Calculated properties

monoclinic Zn13Fe (C2/m), (100) surface plane, top layer Zn, then 2 Zn by DFT (r2SCAN) => E_surf 1.1 J m⁻²